Computed values

[DD-PBE0 on HSE06 geometries] zinc-blende BN, Zn-on-B substitution, charge 0, spin 1/2, about C3v symmetry, nucleus: N with 4 B at 1.55 to 1.57 Å, 5.36 Å from the atom with the most spin, mean of 3 alike: isotropic part of the nitrogen-14 hyperfine tensor = 1.27 MHz, nitrogen-14 anisotropic hyperfine parameter (A∥ − a)/2 = 0.82 MHz, quadrupolar coupling constant CQ for nitrogen-14 = -0.27 MHz, integrated spin magnetization in the atom's Voronoi volume = 0.012 electrons
[r2SCAN+rVV10] Al₀.₇₅Sc₀.₂₅N (wurtzite), Mg content 2.08% and Zr content 2.08% of cation sites, 0 GPa, one Al₃₄Sc₁₂ZrMgN₄₈ quasirandom supercell, spatially uniform +P to −P switching through P6_3/mmc: average displacement of the anions with respect to the cations = 1.085 Å, effective charge of an anion over its travel = -3.00 e
[r2SCAN+rVV10//rev-vdW-DF2] reaction 1/2 [NiCl2]2(g) + 6 SiH3Cl(g) → NiSi2(s) + 4 SiH2Cl2(g) + 5 H2(g) (remark: this method missed its lab check, putting depositions too far uphill): reaction energy from total electronic energies = -3.87 eV, free energy of reaction, ΔGr, at 200 °C and a partial pressure of 1 bar for each gas = -4.90 eV, free energy of reaction, ΔGr, at 300 °C and a partial pressure of 1 bar for each gas = -5.09 eV, free energy of reaction, ΔGr, at 400 °C and a partial pressure of 1 bar for each gas = -5.28 eV
[DFT-r2SCAN] Si vacancy with added 2 H near the interface of HfO2/SiO2 on Si0.75Ge0.25(001) strained to Si, depth 3.1 Å in Si₀.₇₅Ge₀.₂₅ from interface 1, upper Si₀.₇₅Ge₀.₂₅(001)/SiO₂ interface (remark: one site in one model; a nearby site is lower; a lower state of another sort isn't counted; not checked against measurements): energy released on binding 2 free H atoms at constant charge -1 = 6.15 eV
[rev-vdW-DF2] the reaction Al(N(CH3)2)3* → Al(N(CH3)2)2* + N(CH3)2* on Al/Ni-terminated NiAl(110) precovered with 3.0 (EtCp) per nm², 1.64 nm² cell (remark: the layer rearranges into a higher form than its reference, and a lower one may exist): transition-state Al–N bond length for the bond being broken = 3.31 Å, ν_imag of the transition state (magnitude, slab frozen) = 85 cm⁻¹, net charge on the adsorbate at the saddle point (Bader partitioning) = -0.45 e, ZPE difference between transition state and initial state = 0.04 eV
[ωB97M-V//ωB97X-D3(BJ)] gas-phase protonolysis of CpRh(butadiene) by CH₃OH, giving Rh(CH₂CHCHCH₂)(CH₃O) and CpH: Eckart tunnelling factor κ at 100 °C for the highest TS = 1, Eckart tunnelling factor κ at 200 °C for the highest TS = 1, Eckart tunnelling factor κ at 300 °C for the highest TS = 1, Eckart tunnelling factor κ at 400 °C for the highest TS = 1
[DFT-r2SCAN] heavily lithium-doped ZnTe (F-43m, 1.1×10²¹ dopant atoms/cm³ on 6.25% of the zinc sites), periodically arranged neutral impurities, cell dimensions from r2SCAN+rVV10 for the undoped crystal, no spin-orbit interaction (remark: not checked against measurements): p/NA = 1
[DFT-r2SCAN] interstitial W atom in organosilicate glass (SiCOH) with one methyl per three Si atoms, charge: 0, configurational average over supercells (remark: the glass is a bond-switching model): Bader charge on the tungsten (W) atom before migration = 1.57 e, total spin moment at the initial state (IS) of the hop = 2 μB, W nearest-neighbor distance before migration = 1.70 Å, glass strain energy at the initial minimum of the migration path = 10.02 eV
[r2SCAN+rVV10] Ge(100)-p(2×2) (clean, buckled dimers), band of the symmetric C-H stretch of CH3 bonded to N (the lower in wavenumber of 2 such; one mode per cell) at the reacting site after the step Hf(NEtMe)4 → Hf(NEtMe)3* + NEtMe*, slab model with a cell area of 1.3 nm² (remark: the product may have lower forms): ν̃_harm = 2937 cm⁻¹, anharmonic frequency (Morse estimate) = 2805 cm⁻¹, harmonic frequency of the deuterated isotopologue (D replacing H) = 2108 cm⁻¹
[r2SCAN+rVV10] α-cristobalite SiO2(101) with 4.9 single silanols per nm², band of the O-H stretch of OH bonded to Si (the lower in wavenumber of 2 such; one mode per cell) at the reacting site after the step Zn-O-H* + HfCl4 → Zn-O-HfCl3* + HCl (earlier: ZnMe2 binds at O-H and loses Me as CH4, then H2O replaces the grafted group's Me with OH, releasing CH4), 1.6 nm² cell (remark: such values missed their lab check in r2SCAN+rVV10; the product may have lower forms): ν̃_harm = 3764 cm⁻¹, anharmonic frequency (Morse estimate) = 3577 cm⁻¹, harmonic frequency of the deuterated isotopologue (D replacing H) = 2740 cm⁻¹
[harmonic transition-state theory on r2SCAN+rVV10//rev-vdW-DF2] CH₃C(CH)NH₂* → CH₂C(CH)NH₂* + H* step on a θ-CuAl₂(101) slab with mixed Al/Cu termination (remark: the same calculation in rev-vdW-DF2 missed its lab check on barriers): log10(k1/s⁻¹), forward step, T = 200 °C = 0.9, log10(k1/s⁻¹), forward step, T = 300 °C = 2.9, log10(k1/s⁻¹), forward step, T = 400 °C = 4.3
[PBE0-D3(BJ)//ωB97X-D3(BJ)] the gas-phase dissociative ionization e⁻ + S(NMe2)2 → S(NMe2) + NMe2⁺ (rearranged) + 2 e⁻ (remark: not checked against measurements): thermodynamic energy threshold E_thr at 0 K = 7.85 eV
[rev-vdW-DF2] γ-TiAl(110) slab with one Ir-for-Al substitution 5.5 Å from its Al-terminated surface, indexed on the four-atom unit cell (remark: this method missed its lab check on pure metals): E_sub (Ir replacing Al, solid Ir and Al as references) = -1.00 eV
[DFT-HSE06] Ni on W's site beside a vacancy of Se in free-standing monolayer 2H-WSe2 (remark: such sites, shapes and spins missed their lab check): spin magnetic moment per supercell, charge state -1 = 1 μB, Ni–Se bond length to the nearest neighbor (q = -1) = 2.30 Å, q_Bader(Ni), charge state -1 = 0.36 e, Ni–Se bond length to the nearest neighbor (q = -2) = 2.42 Å, q_Bader(Ni), charge state -2 = 0.51 e
[rev-vdW-DF2] C diffusion along the coherent interface of Cu(111) with two sheets of h-BN, 1:1 supercell match, relative rotation 0°, with the strain (0.7% and 0.7%) applied to BN (remark: the same calculation in r2SCAN missed its lab check; an idealized interface): sum of migration energy along [1̄01] and any defect formation energy = 0.33 eV, sum of migration energy along [12̄1] and any defect formation energy = 0.33 eV, change in diffusion activation energy from bulk to boundary (direction of lowest activation energy) = -0.75 eV, effective boundary activation energy with segregation, Qgb + E_seg, minus the bulk activation energy (lowest-Q direction) = -0.96 eV
[RPBE on rescaled r2SCAN geometries] TiSi₂ (Fddd, no. 70), freestanding [001]-oriented nanowire, 1.28 nm in diameter,, axes chosen so that a < b < c, 78-atom Ti₂₆Si₅₂ repeat unit (remark: this method missed its lab check on elements' work functions; partly reconstructed from the ideal cut): WF = 3.74 eV
[DFT-r2SCAN] AlAs (F-43m), S on As's site at the As core of the 30° Shockley partial, Burgers vector 1/6⟨112⟩, line along ⟨110⟩, glide plane (111), core structure: glide set, with its core atoms paired along the line, one defect per 16.1 Å of line (remark: this method missed its lab check in Si; includes the potential of a charged line, which depends on the cell): defect–dislocation binding energy at midgap EF, q = -1 at the core and q = +1 in the bulk, positive for attraction = 1.24 eV, binding energy to the dislocation in charge state +1 (positive = attractive) = 0.09 eV
[HSE06 on r2SCAN geometries] a-In-Ga-O (cation ratio In:Ga = 1:2), O atom (bonded to 2 In and 1 Ga; 2.80 Å from the defect) at an O vacancy holding one H (charge +1; as H on metal; the missing O was bonded to 3 Ga; nearest metals Ga at 1.6 Å, Ga at 2.8 Å, Ga at 2.9 Å, In at 3.1 Å and Ga at 3.5 Å) (remark: such values missed their lab check; a learned potential made the glass; the sign means little, as η is near 1): ¹⁷O NMR quadrupolar coupling parameter C_Q = -4.17 MHz
[r2SCAN-D4//ωB97X-D3(BJ)] gas-phase dissociative ionization e⁻ + SiF3(iPr-amd) → SiF3 + iPr-amd⁺ (rearranged) + 2 e⁻, iPr-amd: N,N'-diisopropylacetamidinato (remark: not checked against measurements): thermodynamic energy threshold E_thr at 0 K = 10.16 eV
[r2SCAN on HSE06 geometries] hexagonal La2O3 (P-3m1), Hf on La's site next to interstitial H, charge -1, spin 1/2, about Cs symmetry, nucleus: O with 4 La at 2.32 to 2.41 Å, 2.41 Å from the atom with the most spin, mean of 2 alike (remark: a lower, rearranged state exists; the cell is far too small for this state): nuclear quadrupole coupling constant of ¹⁷O = 0.91 MHz, integrated spin magnetization in the atom's Voronoi volume = 0.075 electrons
[binary-encounter-Bethe (BEB) theory on G0W0 levels//ωB97X-D3(BJ)] gaseous GaHMe, name: hydrido(methyl)gallium (remark: not checked against measurements): electron-impact TICS at 8 eV = 0.0767 Å², electron-impact TICS at 10 eV = 0.403 Å², electron-impact TICS at 12 eV = 0.872 Å², electron-impact TICS at 15 eV = 1.71 Å², electron-impact TICS at 20 eV = 3.43 Å², electron-impact TICS at 30 eV = 5.56 Å²
[ωB97X-D3(BJ)] SnCl + CH₃Cl abstraction channel of the gas-phase SnCl₂ + CH₃ reaction: length of the reacting Sn–Cl bond in the first reactant = 2.35 Å, Sn–Cl Mayer bond order in the first reactant (reacting bond) = 1.01, Sn Hirshfeld charge (first reactant) = 0.49 e
[r2SCAN+rVV10] non-crystalline MgSiO₃, reaction Mg-O + NH3 → Mg-NH2 + H-O of one molecule with one Mg-O bond, one 1.96 Å bond picked as representative, attacked Mg with 4 O and leaving O with 1 Si + 3 Mg at 90°/95°/156° to the bond, molecule alongside, before reacting (remark: a learned potential made the glass; other bonds change too): Bader atomic charge Q of the attacked magnesium centre = 1.70 e, Bader charge of the leaving oxygen = -1.60 e, net Bader charge on the reacting molecule's N = -1.46 e, Bader charge on the transferred H atom = 0.47 e
[RPBE//rev-vdW-DF2] reaction Ni(iPr-dad)2(g) + SiH3Cl(g) → NiSi(s) + 2 iPr-dad(g) + H2(g) + HCl(g), iPr-dad: 1,4-diisopropyl-1,4-diazabutadiene (remark: this method missed its lab check, putting depositions too far uphill): reaction energy from total electronic energies = -0.56 eV, free energy of reaction, ΔGr, at 200 °C and a partial pressure of 1 bar for each gas = -2.23 eV, free energy of reaction, ΔGr, at 300 °C and a partial pressure of 1 bar for each gas = -2.55 eV, free energy of reaction, ΔGr, at 400 °C and a partial pressure of 1 bar for each gas = -2.88 eV
[RPBE ΔSCF on r2SCAN+rVV10 geometries] (111) face of TiN with NH filling all positions of the missing next nitrogen layer, surface Ti atom (bonded to 3 N, and to O of the adsorbate; 0.7 Å above the adsorbate-free surface's top heavy atom) beside adsorbed atomic O, 1.08 nm⁻² coverage (remark: its lab check passed, but had no case like this; an idealized termination; a bond of the surface opens): ΔBE(Ti 2p3/2) vs. the substrate peak = 0.30 eV
[ωB97M-V//r2SCAN+rVV10] sixfold-coordinated site on ScF₃(100), ligand transfer F* + TiCl4 → Cl* + TiFCl3, which hands Cl to a top Sc atom (originally bonded to 6 F), in-plane supercell area: 1.62 nm2 (remark: r2SCAN+rVV10 missed its lab check on barriers; a higher saddle may lie on the way; a lower path may exist): Ea from the adsorbed state = 0.79 eV, energy of the transition state relative to the isolated reactants = -0.99 eV, reverse barrier height referenced to the adsorbed products = 0.02 eV
[DD-RSH-CAM] corundum (Al₂O₃), As-on-O substitution (remark: an unsure finite-size correction; the carriers may be the host's own; a charge may not be stable; the host's gap may be too wide; this method missed its lab check): ε(6+/5+) − Ev = 0.41 eV, Ec − ε(6+/5+) = 9.58 eV
[HSE06 at r2SCAN's lattice] rock-salt MgO, B-on-Mg substitution complexed with a B-on-Mg substitution, charge -1, C2v symmetry, local vibrational mode: the 2nd highest of 5, shared by the defect's B and B (remark: its lab check passed, but had no case like this): ν_harm = 1010 cm⁻¹
[r2SCAN molecular dynamics] GaN (P6₃mc, no. 186), struck Ga lattice atom, B4 (wurtzite) structure, knock-on atom with 4 bonds to N, 192-atom box at 0 K, knock-on direction [-0.73 1 -0.27 -0.28], 43° from aiming at a first neighbour, N atom at forward distance 3.6 Å and lateral offset 1.0 Å (remark: not checked against measurements; the damage is inferred, as a replacement chain ran right across the periodic cell): displacement threshold Td for residual damage of any type = 59.0 eV, displacement threshold Td for generating any Frenkel pair = 59.0 eV
[HSE06 ΔSCF on r2SCAN+rVV10 geometries] hydroxylated m-ZrO₂(1̄11) slab with 4.5 bridge-bonded OH per nm² of surface, C atom (bonded to 3 H and C) of intact adsorbed EtI, 0.75 nm⁻² coverage (remark: its lab check passed, but had no case like this): EB(C 1s) (adsorbate-free surface E_vac = 0, calibrated to one experimental line) = 290.30 eV
[harmonic transition-state theory on RPBE//rev-vdW-DF2] elementary step cyclo[CCH₂CHCHCCH₂CHCH]* → cyclo[CCH₂CHCHCCHCHCH]* + H* on the Rh(100) surface: log10(k1/s⁻¹), forward step, T = 200 °C = 7.8, log10(k1/s⁻¹), forward step, T = 300 °C = 8.7, log10(k1/s⁻¹), forward step, T = 400 °C = 9.4, log10(k_rev/s⁻¹) at 300 °C, per site at unit coverages = 7.0
[RPBE//r2SCAN+rVV10] (110)-oriented CuCl surface, ligand transfer Cl* + Zn(C2H5)2 → C2H5* + ZnCl(C2H5), which hands C2H5 to a top Cu atom (originally bonded to 3 Cl), in-plane supercell area: 1.60 nm2 (remark: not checked against measurements; the whole slab distorted, so it may not be the real surface): initial-state adsorption energy E_ads (negative values indicate binding) = 0.52 eV, ΔE_rxn (separated reactants → adsorbed products, before desorption) = 1.10 eV, E_rxn for the most stable form of the surface found, isolated reactants to isolated products = 0.02 eV